formula & symmetry & case & functional & electron affinity [eV] & experiment \\
\hline
9R-ZnS & R3m, rhombohedral & (11-20) slab, thickness t = 5.6 Å & PBE & 3.34 & ZnS (zincblende, F-43m): electron affinity = 3.9 eV \\